DFT results

formula	symmetry	case	method	remark	result
monoclinic GaInO₄Zn	P2/m	Rh_Ga, Ga and Zn ordered in rows, charge +1, spin 1/2, about Cs symmetry, nucleus: Ga with 5 O at 1.85 to 2.19 Å, 3.4 Å from the atom with the most spin, mean of 2 alike	DD-PBE0 on HSE06 geometries	-	⁶⁹Ga quadrupolar coupling constant CQ -13.3 MHz; atomic spin population (Voronoi partitioning) 0.010 electrons
amorphous SiO2 with 4.1 OH per nm²	-	O atom (in a molecule with no bond to the surface; bonded to C; one of 6 alike) of intact adsorbed dicobalt hexacarbonyl tert-butylacetylene, coverage 0.69 per nm²	r²SCAN on r²SCAN+rVV10 geometries	one small patch, and a learned potential made the glass; the surface is metastable, as it has a lower form	ground-state Bader charge of O -1.14 e; Bader charge of O with the core hole (hole charge included) -0.68 e; gain in QTAIM electron population of the adsorbate due to the core hole (exaggerates the charge transfer) 0.05; spread of the O 1s initial-state shifts across like atoms (highest minus lowest) 0.26 eV
AlMe3 adsorbed on hydroxylated monoclinic HfO2(-111), with 2.3 terminal OH, 2.3 bridging OH and 2.3 H2O per nm²	-	molecular adsorption, coverage 0.76 nm⁻²	r²SCAN+rVV10	not checked against measurements; counts from the monomer, though the vapour can be largely dimers; a bond of the surface opens	adsorption energy, defined as E(adsorbate/surface) − E(surface) − E(free adsorbate) -1.65 eV
bare Ru(0001)	-	band of the symmetric C-H stretch of CH3 bonded to O (one mode per cell) at the reacting site before the step OMe* + H* → MeOH (earlier: MeOH dissociates at a bond to H), 1.0 nm² cell	DFT (PBEsol)	such values missed their lab check in r2SCAN+rVV10	harmonic vibrational frequency 2934 cm-1
Si(100)-(2×1), with one H on each dimer atom	-	surface Si atom (bonded to 3 Si, and to Ti of the adsorbate; 0.2 Å above the adsorbate-free surface's top heavy atom) beside the adsorbed product of the step Si-H* + Ti(NMe2)4 → Si-Ti(NMe2)3* + HNMe2, coverage 0.85 per nm²	r²SCAN+rVV10	the product may have lower forms	shortest Si–Si bond length 2.38 Å; length of the longest silicon–silicon bond 2.43 Å; length of the Si-Ti bond to the adsorbed species 2.69 Å
surface-hydroxylated m-ZrO₂(1̄11) (4.5 OH_br/nm²)	-	C atom (in C9H17N2O3Zr; bonded to H, O and 2 C; one of 2 alike) of the adsorbed product of the step O-Zr(C5H5)(NMe2)2* + O3 → O-Zr(NMe2)2(C5H5O3)* (earlier: ZrCp(NMe2)3 binds at O-H and loses NMe2 as HNMe2), surface coverage 0.75 nm⁻²	PBEsol ΔSCF on r²SCAN+rVV10 geometries	not checked against measurements; the product may have lower forms	core-level C 1s binding-energy shift (relative to C bonded to H, 2 C and Zr in gaseous ZrCp(NMe2)3) 1.19 eV
β-Si3N4(0001) with 6.0 NH2 and 6.0 NH per nm²	-	etch step (*N)2SiF2 + MeOH(g) → (*N)SiF2(OCH3) + *NH (MeOH breaking the Si-N back bond; once the site has reacted with 1 HF; the site also has a dative bond to *NH2), 1.50 nm² cell	HSE06-D3(BJ)//r²SCAN+rVV10	-	calculated electronic gap of the starting thin slab model, counting surface states 4.39 eV; slab HOMO energy vs. vacuum before the reaction step -5.19 eV; energy of the lowest unoccupied state of the initial slab, referenced to vacuum -0.80 eV; calculated HOMO–LUMO gap of the thin slab at the transition state, including surface states 3.90 eV